Calculated properties

At the r2SCAN with HSE06 band edges level, nitrogen on the oxygen site in palladium selenate (PdSeO₄) in C2/c, monoclinic (8f (0.02, 0.23, 0.08)) shows a (0/+) CTL above the VBM of 0.97 eV, a (0/+) CTL below the CBM of 2.33 eV, a (−/0) CTL above the VBM of 2.37 eV and a (−/0) CTL below the CBM of 0.93 eV. At the r2SCAN with HSE06 band edges level, O vacancy in LaAlO3 in Cmcm (site 8f at 0 0.31 0.09) shows a (+/2+) CTL above the VBM of 2.69 eV, a (+/2+) CTL below the CBM of 3.39 eV, a (0/+) CTL above the VBM of 3.81 eV, a (0/+) CTL below the CBM of 2.27 eV, a (−/0) CTL above the VBM of 5.68 eV and a (−/0) CTL below the CBM of 0.40 eV. According to r2SCAN, Si on Hf's site in HfSiO4 in I41/amd (remark: the host may rearrange around Si_Hf(+2)) has a (+/2+) CTL above the VBM of -0.32 eV. According to HSE06, Co on Sn's site in Cu6SnWS8 in F-43m has a (−/0) CTL above the VBM of 0.49 eV, a (−/0) CTL below the CBM of 1.11 eV, a (2−/−) CTL above the VBM of 0.96 eV and a (2−/−) CTL below the CBM of 0.64 eV.